[HSE06] O vacancy with added N near the amorphous Al₂O₃/amorphous In₃GaZn₂O₈ interface, 2.6 Å into the a-In₃GaZn₂O₈ from interface 1 (remark: one site in one model; one charge is only metastable; the glass itself may hold the carrier; the defect moves or rebonds away from this site; includes a wider rearrangement of the stack; this method missed its lab check): thermodynamic transition level ε(+3/+2) relative to the valence band maximum of amorphous In₃GaZn₂O₈ = 2.36 eV
[HISS] Cu interstitial near the amorphous HfO₂/amorphous In₃GaZn₂O₈ interface, defect bonded to 4 O and 1 Zn at q = +3 and to 2 O and 1 Zn at q = +1, located in amorphous In₃GaZn₂O₈ 0.5 Å from interface 2 (remark: one site in one model; the glass itself may hold the carrier; includes a wider rearrangement of the stack; not converged with the cell's size): thermodynamic transition level ε(+3/+2) relative to the valence band maximum of amorphous In₃GaZn₂O₈ = 0.65 eV